Compound & Symmetry & System & Theory & Remark & Result \\
\hline
Ca5Pd2Ge & No. 140 & - & DFT (r2SCAN) & - & calculated band gap 0.00 eV \\
CsRb3Zn2O4 & Cm & interstitial O & DFT (r2SCAN) & - & binding energy of one added O atom 0.48 eV; volume that one added O atom takes up 11.0 Å³; change of the cell's net moment with one O atom added 0.00 μB \\
GaP with 1×10¹³ cm⁻³ Mg at +0.45% strain & - & - & effective-mass theory with HSE06 parameters and dopant level & - & binding energy 45.1 meV; rms radius 2.50 nm \\
Hg-doped Al13Ga18In5N36 & - & - & VASP (PBE+U) & - & barrier to hole capture 0.371 eV; DLTS peak temperature 497 K; luminescence energy 2.03 eV \\
Heusler Au2ZrIn & No. 225 & - & r2SCAN+rVV10 & - & energy of formation -0.53 eV/atom \\
LiBi3O6(11-23) slab & No. 146 & - & r2SCAN+rVV10 & may be polar & surface energy 0.77 J/m2 \\
HfO2: polar orthorhombic HfO2 with 1 H added, in charge state +1, structure bb4b69 & - & - & our DFT code (PBEsol) & - & energy from the start -0.85 eV \\
crystal of GaAs with zinc doping of 10^20.7 per cm³, thermally annealed at 550 °C following 720 °C growth at anion share 0.75 under hydrogen at 10^−1 bar & - & - & VASP (PBEsol) & - & log10 of the holes per cm³ 20.70; acceptor level 0.0212 eV \\